Compound	Space group	Method	Result
Cd2HgS3	Cmc21	TM	computed band gap 0.73 eV
Hf29Si18Sr	Cm, No. 8	HISS	density of states within about 0.4 eV of the Fermi level 0.357 states/eV per atom